DFT results

Formula & Symmetry & Functional & Remark & Formation energy [eV per atom] \\
\hline
Au2In3Sn & R3m & mBEEF & doubtful: it includes the strain energy of another functional's geometry & -0.35 \\